[r2SCAN, averaged at 300 K] MgTeO4 in P2_1/c: mean hole mass = 1.968 mₑ
[a calculation of effective masses (r2SCAN on HSE06's structure, without spin-orbit coupling)] LuCu2Se2I in R-3m: mean hole mass = 0.65 mₑ, density-of-states mass of the electrons = 0.986 mₑ, electron mass in the lightest direction = 0.309 mₑ, electron mass in the heaviest direction = 0.546 mₑ, electrons' distance to the next band at their edge = 1.20 eV, density-of-states mass of the holes = 1.229 mₑ
[r2SCAN+rVV10, averaged at 300 K] Ba2H3Br in P-3m1: mean hole mass = 0.48 mₑ
[r2SCAN, averaged at 300 K] SrGe2B2O8 in Pnma: mean hole mass = 19.12 mₑ
[a calculation of effective masses (r2SCAN on HSE06's structure, without spin-orbit coupling)] YSnSbO6 in P321: mean hole mass = 16.35 mₑ, electron mass in the heaviest direction = 0.39 mₑ, electrons' distance to the next band at their edge = 1.90 eV, density-of-states mass of the holes = 17.92 mₑ, hole mass in the lightest direction = 7.48 mₑ, hole mass in the heaviest direction = 40.13 mₑ
[r2SCAN, averaged at 300 K] Si12O23 in P1: mean hole mass = 0.88 mₑ
[r2SCAN, averaged at 300 K] CdGa2I2Br6 in P-3: mean hole mass = 18.87 mₑ
[r2SCAN+D4, averaged at 300 K] CdI2-type ZrSe2: mean hole mass = 0.56 mₑ
[r2SCAN, averaged at 300 K] LiMg2InS4 in P2/m: mean hole mass = 1.03 mₑ
[r2SCAN, averaged at 300 K] SrBi2O6 in P-31m: mean hole mass = 5.30 mₑ
[r2SCAN, averaged at 300 K] Si3AsP2Cl3 in P31m: mean hole mass = 0.80 mₑ
[r2SCAN+D4, averaged at 300 K] defect chalcopyrite CdGa2Se4: mean hole mass = 1.00 mₑ
[r2SCAN+rVV10, averaged at 300 K] AgSbS2 in Fd-3m: mean hole mass = 0.39 mₑ
[r2SCAN+rVV10, averaged at 300 K] wurtzite MgTe in P6_3mc: mean hole mass = 1.48 mₑ
[a calculation of effective masses (r2SCAN on HSE06's structure, without spin-orbit coupling)] wulfenite (PbMoO4) in I4_1/a: mean hole mass = 1.67 mₑ, density-of-states mass of the electrons = 4.336 mₑ, electron mass in the lightest direction = 0.791 mₑ, electron mass in the heaviest direction = 13.681 mₑ, electrons' distance to the next band at their edge = 0.65 eV, density-of-states mass of the holes = 4.883 mₑ
[r2SCAN+U+rVV10, averaged at 300 K] Rb2MnBr4 in I4/mmm: mean hole mass = 3.08 mₑ
[a calculation of effective masses (r2SCAN on HSE06's structure, without spin-orbit coupling)] Tl5O2Cl in Pm: mean hole mass = 0.40 mₑ, density-of-states mass of the electrons = 0.51 mₑ, electron mass in the lightest direction = 0.18 mₑ, electron mass in the heaviest direction = 3.23 mₑ, electrons' distance to the next band at their edge = 0.24 eV, density-of-states mass of the holes = 0.87 mₑ
[r2SCAN+rVV10, averaged at 300 K] 2H-MoTe2: mean hole mass = 1.35 mₑ
[r2SCAN+rVV10, averaged at 300 K] double perovskite Ba2CdTeO6: mean hole mass = 2.46 mₑ
[a calculation of effective masses (r2SCAN on HSE06+D3's structure, without spin-orbit coupling)] MoTeSe in Pnnm: mean hole mass = 1.21 mₑ, density-of-states mass of the electrons = 0.71 mₑ, electron mass in the lightest direction = 0.34 mₑ, electron mass in the heaviest direction = 0.61 mₑ, electrons' distance to the next band at their edge = 0.55 eV, density-of-states mass of the holes = 1.25 mₑ
[r2SCAN+rVV10, averaged at 300 K] ZnB2Se4 in I-4: mean hole mass = 0.82 mₑ
[r2SCAN+rVV10, averaged at 300 K] Rb2TlAgBr6 in P2_1/c: mean hole mass = 0.86 mₑ
[r2SCAN+rVV10, averaged at 300 K] CsH in Pm-3m: mean hole mass = 0.54 mₑ
[r2SCAN, averaged at 300 K] Cd5Se4I2 in P-4m2: mean hole mass = 1.30 mₑ